DFT results

* α-cristobalite SiO2(101) with 4.9 single silanols per nm², surface O atom (bonded to H and Si, and to Al of the adsorbate; level with the adsorbate-free surface's top heavy atom) beside intact adsorbed Al(OiPr)3, coverage 0.61 per nm²: r²SCAN on r²SCAN+rVV10 geometries Bader charge of O (ground state) -1.55 e, Bader charge of O (with the core hole, counting its charge) -1.08 e
* α-Al2O3 (0001) (hydroxylated, bridging OH: 15.3 nm⁻²), surface O atom (bonded to H and 2 Al, and to Hf of the adsorbate; donating 2 H bonds to O; level with the adsorbate-free surface's top heavy atom) beside the adsorbed product of the step O-Hf(NEtMe)3* + H2O → O-Hf(NEtMe)2(OH)* + HNEtMe (earlier: Hf(NEtMe)4 binds at O-H and loses NEtMe as HNEtMe), 0.73 nm⁻² coverage: r²SCAN on r²SCAN+rVV10 geometries (remark: the product may have lower forms) Bader charge of O (ground state) -1.51 e, Bader charge of O (with the core hole, counting its charge) -0.93 e
* am-HfO2 with a surface OH concentration of 6.7 per nm², surface O atom (bonded to S of the adsorbate; accepting an H bond from O; 0.9 Å above the adsorbate-free surface's top heavy atom) beside reacted SOCl2 (split into ClO2S (with O from the slab, on Hf) and Cl (on Hf)), 0.84 nm⁻² coverage: r²SCAN on r²SCAN+rVV10 geometries (remark: one small patch, and a learned potential made the glass; other products may be lower) Bader charge of O (ground state) -1.29 e, Bader charge of O (with the core hole, counting its charge) -0.76 e